DFT (r2SCAN) gives TiPd2Cu4 (space group C2/m) a Cu-site bond length averaged over the 12 nearest neighbours of 2.650 Å.
DFT-PBEsol predicts that monoclinic Ni₆Co₃Cu₅ (space group Cm, monoclinic) has a Cu-site bond length averaged over the 12 nearest neighbours of 2.489 Å.